Calculated properties

Q: What does r²SCAN give for H2PtZr2 (I4/mmm)?
A: The N(E) within ~0.2 eV of EF is 0.672 states/eV per atom, the Drude ħω_p (rms average over x, y and z) is 5.250 eV, the ωp (basal plane) is 5.564 eV, the bare c-axis plasma frequency ωp,c is 4.559 eV, the mean ρ0 × λ over crystal directions is 8.427 10⁻¹⁶ Ω m² and the basal-plane ρλ is 7.936 10⁻¹⁶ Ω m².

Task: estimate the HSE result for AlCaZn3 (I4mm) (lattice fixed to that of SrZn3Al).
Answer: N(E) within ~0.2 eV of EF 0.364 states/eV per atom

Task: estimate the LDA result for HfZrPtSe6 (P3m1) (-1% biaxial strain in the (0001) plane).
Answer: N(E) within ~0.2 eV of EF 0.168 states/eV per atom, strain energy 2.318 meV per atom and avg. in-plane stress (+ = tension) -1.618 GPa

Q: What does HSE give for Ta2Si3C4Ge (I-4m2) (-4.5% biaxial strain in the (110) plane, other dimensions held)?
A: The N(E) within ~0.2 eV of EF is 0.396 states/eV per atom, the strain energy is 74.22 meV per atom and the avg. in-plane stress (+ = tension) is -21.24 GPa.

Q: What does LDA give for AgAuCu2 (I4/mmm)?
A: The N(E) within ~0.2 eV of EF is 0.294 states/eV per atom and the Fermi velocity averaged over the Fermi surface is 10.99 10⁵ m/s.

Q: What does r²SCAN give for P2SSe3Zr4 (Pm) (remark: doubtful)?
A: The N(E) within ~0.2 eV of EF is 0.343 states/eV per atom.

Q: What does r2SCAN+SOC give for SbY2 (P4/nmm)?
A: The N(E) within ~0.2 eV of EF is 0.742 states/eV per atom.

Q: What does GGA-PBEsol give for NSSc2 (P63/mmc)?
A: The N(E) within ~0.2 eV of EF is 0.390 states/eV per atom, the Voigt–Reuss–Hill shear modulus is 111.0 GPa, the Young's modulus (Voigt–Reuss–Hill average) is 267.7 GPa, the elastic constant C11 is 284.0 GPa, the elastic constant C12 is 78.97 GPa and the elastic constant C13 is 83.67 GPa.

Task: estimate the optB88-vdW result for S3SbY4 (I4/mmm) (remark: doubtful: the average over energy may be far from the value at the Fermi level itself, and can even change the other way).
Answer: N(E) within ~0.2 eV of EF 0.445 states/eV per atom

Task: estimate the AM05 result for CGeSi6 (R3m) (under uniaxial strain of +2.4% in the [1-100] direction).
Answer: N(E) within ~0.2 eV of EF 0.048 states/eV per atom

Q: What does r²SCAN give for B4InP4Sb (Imm2)?
A: The N(E) within ~0.2 eV of EF is 0.059 states/eV per atom.

Task: estimate the r²SCAN result for IrRhY2 (Fm-3m).
Answer: N(E) within ~0.2 eV of EF 0.397 states/eV per atom, Fermi velocity averaged over the Fermi surface 4.844 10⁵ m/s, Drude ħω_p (rms average over x, y and z) 3.965 eV and mean ρ0 × λ over crystal directions 19.01 10⁻¹⁶ Ω m²

Task: estimate the GGA-PBEsol result for Hf2VW (Fm-3m).
Answer: N(E) within ~0.2 eV of EF 1.336 states/eV per atom, Fermi velocity averaged over the Fermi surface 3.681 10⁵ m/s, spin polarisation near the Fermi level -6.10 %, Voigt–Reuss–Hill shear modulus 46.35 GPa, Young's modulus (Voigt–Reuss–Hill average) 126.1 GPa and elastic constant C11 202.8 GPa

Q: What does MS2 give for Ag2AlBa (R-3m) (lattice fixed to that of BaCu2Al)?
A: The N(E) within ~0.2 eV of EF is 0.489 states/eV per atom and the Fermi velocity averaged over the Fermi surface is 6.399 10⁵ m/s.

Task: estimate the HISS result for Mo3Nb2Zr (P4/mmm).
Answer: N(E) within ~0.2 eV of EF 0.896 states/eV per atom

Task: estimate the vdW-DF3-opt2 result for Ir2LaZn2 (I4/mmm).
Answer: N(E) within ~0.2 eV of EF 0.424 states/eV per atom